germanium disulfide in Pna2₁, in the SiS₂ lattice / HSE06 / computed band-gap energy: 3.4 eV; vs experimental value: unstrained GeS2 (phase not stated): band gap 3.4 eV